DFT results

C₁₇H₁₂ClNO in P1̄, No. 2
functional: r²SCAN+rVV10 shifted to the HSE06 gap
absorption threshold for vertical transitions at α = 1 μm⁻¹: 3.38 eV
theoretical blueshift of the absorption onset from the bandgap: 0.06 eV
absorption threshold for vertical transitions at α = 10 μm⁻¹: 3.48 eV
linear absorption coefficient (direct transitions, 589 nm): 0.00 per μm
photovoltaic efficiency limit of a 0.5 μm film from direct optical transitions: 1.8 %

ordered AlSeI₀.₅Cl₀.₅ in Cm, No. 8
functional: r²SCAN+rVV10 shifted to the HSE06 gap
absorption threshold for vertical transitions at α = 1 μm⁻¹: 4.01 eV
theoretical blueshift of the absorption onset from the bandgap: 1.18 eV
absorption threshold for vertical transitions at α = 10 μm⁻¹: 4.93 eV
linear absorption coefficient (direct transitions, 589 nm): 0.00 per μm
photovoltaic efficiency limit of a 0.5 μm film from direct optical transitions: 0.9 %

EuMgO₆Si₂ in C2/c, No. 15
functional: r²SCAN shifted to the HSE06 gap
absorption threshold for vertical transitions at α = 1 μm⁻¹: 4.14 eV
theoretical blueshift of the absorption onset from the bandgap: 1.25 eV
absorption threshold for vertical transitions at α = 10 μm⁻¹: 4.53 eV
linear absorption coefficient (direct transitions, 589 nm): 0.00 per μm
photovoltaic efficiency limit of a 0.5 μm film from direct optical transitions: 0.9 %

Ag₂CdCl₆Pb in R3̄, No. 148
functional: r²SCAN shifted to the HSE06 gap+SOC
absorption threshold for vertical transitions at α = 1 μm⁻¹: 3.88 eV
theoretical blueshift of the absorption onset from the bandgap: 0.15 eV
absorption threshold for vertical transitions at α = 10 μm⁻¹: 3.97 eV
linear absorption coefficient (direct transitions, 589 nm): 0.00 per μm
photovoltaic efficiency limit of a 0.5 μm film from direct optical transitions: 0.1 %

BaAg2NiF6 in P21/c
functional: r²SCAN+U shifted to the HSE06 gap
absorption threshold for vertical transitions at α = 1 μm⁻¹: 4.88 eV
theoretical blueshift of the absorption onset from the bandgap: 0.88 eV
absorption threshold for vertical transitions at α = 10 μm⁻¹: 6.60 eV
linear absorption coefficient (direct transitions, 589 nm): 0.00 per μm
photovoltaic efficiency limit of a 0.5 μm film from direct optical transitions: 0.0 %

Al₂S₃SeZn in P1, No. 1
functional: r²SCAN shifted to the HSE06 gap
absorption threshold for vertical transitions at α = 1 μm⁻¹: 4.11 eV
theoretical blueshift of the absorption onset from the bandgap: 0.23 eV
absorption threshold for vertical transitions at α = 10 μm⁻¹: 4.78 eV
linear absorption coefficient (direct transitions, 589 nm): 0.00 per μm
photovoltaic efficiency limit of a 0.5 μm film from direct optical transitions: 0.0 %

beta-CuNa₂O₇P₂
functional: r²SCAN shifted to the HSE06 gap
absorption threshold for vertical transitions at α = 1 μm⁻¹: 4.33 eV
theoretical blueshift of the absorption onset from the bandgap: 0.02 eV
absorption threshold for vertical transitions at α = 10 μm⁻¹: 4.35 eV
linear absorption coefficient (direct transitions, 589 nm): 0.00 per μm
photovoltaic efficiency limit of a 0.5 μm film from direct optical transitions: 0.0 %

Fe₃O₂₄P₆SbSr₂ in R3, No. 146
functional: r²SCAN+U shifted to the HSE06 gap
absorption threshold for vertical transitions at α = 1 μm⁻¹: 4.12 eV
theoretical blueshift of the absorption onset from the bandgap: 0.12 eV
absorption threshold for vertical transitions at α = 10 μm⁻¹: 4.36 eV
linear absorption coefficient (direct transitions, 589 nm): 0.00 per μm
photovoltaic efficiency limit of a 0.5 μm film from direct optical transitions: 0.0 %